Computed values

We ran PBEsol + Boltzmann transport with a constant relaxation time on Hf3Ni7 (P-1, No. 2) (r2SCAN-relaxed structure, a < b < c) (remark: the same calculation in r2SCAN missed its lab check on Hall coefficients for a constant mean free path) and found that its orientationally averaged weak-field ordinary Hall coefficient at 295 K is 3.82 ×10⁻¹⁰ m³/C.
We ran rev-vdW-DF2//r2SCAN+rVV10 on the reaction O-H* + MoO2Cl2 → O-MoO2Cl* + HCl at a full inhibitor layer of pivalic acid (bound by tBuCOOH + OH* → C5H9O2* + H2O; 3.6 per nm²) on non-crystalline Al2O3 with 7.2 surface OH groups per square nanometer (1.11 nm² periodic slab model) (remark: not checked against measurements; a higher saddle may lie on the way; from a constrained structure, not a true saddle; one patch of a glass that a learned potential made; the slab has a lower form; the true top may be higher) and found that its E_TS − E(separated reactants) is 2.53 eV and its energy barrier with respect to the adsorbed state is 2.80 eV.
When Br trapped at a vacancy in Ir (Fm-3m) (Br next to 12 Ir) is calculated with DFT-r2SCAN, the smallest ħω of the three localized Br modes in a rigid host lattice is 7 meV, the Br vibrational energy ħω (middle of three modes, frozen host lattice) is 9 meV and the energy of the highest of the three local vibrational modes of Br in a frozen host lattice is 16 meV.
When Ag at the Σ3 (112)[1-10] coherent twin boundary in bcc Mo (substituted for Mo, areal solute concentration 2.74 atoms/nm²) is calculated with LAK + Landauer transport (remark: the same calculation in r2SCAN missed its lab check on pure metals' clean boundaries; may not be converged), the solute-induced increase in specific grain boundary resistance is 0.173 fΩ m², the RA is 0.849 fΩ m², the mean electron reflection probability is 49.5 % and the area-normalised Landauer conductance, G/A is 0.5825 ×10¹⁵ S/m².
We ran r2SCAN-D4//ωB97X-D3(BJ) on the gas-phase dissociative electron attachment e⁻ + GaCl2(NHtBu) → GaCl2⁻ + NHtBu (remark: not checked against measurements) and found that its reaction threshold energy from thermochemistry at 0 K is 0.27 eV.
When a Si dangling bond (backed by one Ge, one O and one Si) (charge 0; spin moment 1 μB; 0.6 Å into the Si0.75Ge0.25 from the Si0.75Ge0.25/SiO2 interface at the channel's upper face; nearest its centre are Si at 0.0 Å, O at 1.7 Å and Si at 2.3 Å) in a stack of HfO2/SiO2 bilayer on (001)-oriented Si0.75Ge0.25 epitaxially strained to the Si lattice is calculated with PBEsol on HSE06 geometries (remark: atoms' shifts narrowly missed their lab check; one small model of the interface; the alloy is an ordered stand-in), the defect-induced O 1s core-level binding-energy shift without final-state effects, for an individual atom 3.4 Å from the defect centre is 0.03 eV, the defect-induced Si 2p core-level binding-energy shift without final-state effects, for an individual atom 3.6 Å from the defect centre is 0.03 eV, the defect-induced Ge 2p core-level binding-energy shift without final-state effects, for an individual atom 3.6 Å from the defect centre is 0.00 eV, the defect-induced Ge 2p core-level binding-energy shift without final-state effects, for an individual atom 3.7 Å from the defect centre is 0.02 eV, the defect-induced Si 2p core-level binding-energy shift without final-state effects, for an individual atom 3.7 Å from the defect centre is -0.02 eV and the defect-induced Si 2p core-level binding-energy shift without final-state effects, for an individual atom 3.8 Å from the defect centre is -0.01 eV.
When Si–F bond cleavage in SiH3-F via acid hydrolysis with H3O⁺ in water (associative attack at 1 molar etchant, with 3 more water molecules included explicitly) is calculated with PBE0-D3(BJ)/SMD//B3LYP-D4 (remark: this method missed its lab check; the change with temperature is unreliable; probably too high, as the hydronium must stay beside the bond), the lg(k/s⁻¹) per bond from Eyring theory at 80 °C and c(etchant) = 1 mol/L is 1.3 and the lg(k/s⁻¹) per bond from Eyring theory at 160 °C and c(etchant) = 1 mol/L is 2.0.
When a substitutional iodine impurity at the sulfur site in 2H-tungsten disulfide is calculated with r2SCAN+rVV10 with HSE06 band edges (remark: this method missed its lab check), the q_max (stable charge states) is 1 e.